Calculated properties

Be2Al3GaO8 (space group Pm), Si substituting for Al (site 2 of 3), 1 in 9 by RPBE (remark: doubtful: it includes the strain energy of another functional's geometry) => ΔE<sub>sub</sub> 2.69 eV
SrNbO3 (space group C2/m), N substituting for O (4-fold site), 1 in 18 by GGA-PBEsol (remark: doubtful: it includes the strain energy of another functional's geometry) => ΔE<sub>sub</sub> 2.13 eV
GaInNSb (space group Cm), nanosheet, 1 layer by r2SCAN+rVV10+SOC (remark: doubtful) => WF 4.63 eV
bcc Fe by GGA-PBEsol => B<sub>0</sub> 222 GPa; vs measured: bulk modulus = 173 GPa (bcc)
vulcanite (CuTe) (space group Pmmn) by MACE-MPA-0 (machine-learned potential) (remark: doubtful: it includes the strain energy of another functional's geometry) => heat of formation -0.06 eV atom⁻¹; vs measured: formation enthalpy = -6 kcal/mol (298 K)
KCl (potassium chloride), Cs on the K site (Cs<sub>K</sub>), 1 in 16 by r²SCAN => length of lattice vector a 6.345 Å, ⟨d<sub>NN</sub>⟩ (dopant site, 6-fold coordination) 3.321 Å, volumetric strain based on volume per atom 2.653 %
ordered GeS<sub>0.5</sub>Te<sub>0.5</sub>(010) surface (space group Cm), 16.1 Å film by GGA-PBEsol => valence band maximum below the vacuum level 4.93 eV
YSc<sub>2</sub>InN<sub>4</sub> (yttrium scandium indium nitride) (space group I-4m2), (100) slab, 6.9 Å film by GGA-PBEsol => ⟨d<sub>NN</sub>⟩ 2.215 Å, extent of the slab's atomic coordinates along the surface normal 4.712 Å, shortest interatomic contact 2.152 Å